RPBE//r²SCAN+rVV10 gives the etch step (*O)SiF3 + HF(g) + H2O(g) → *OH + H2O(g) + SiF4(g) (HF breaking the last Si-O back bond, with H2O as the proton's relay; once the site has reacted with 2 HF) on α-cristobalite SiO2(101) with 4.9 NH2 per nm² (1.63 nm² cell) (remark: not checked against measurements; a proton is already shared or passed in the adsorbed state; the surface is metastable, as it has a lower form) a combined adsorption energy E_ads of both molecules in the pre-reaction complex (negative if favourable) of -0.66 eV.